DFT results

formula, symmetry, functional, L* (CIELAB colour), redness (a*), colour coordinate b*, metric chroma C*ab
Mg3Ti2Al18, Fd-3m, r²SCAN, 86, 0.00, -2, 2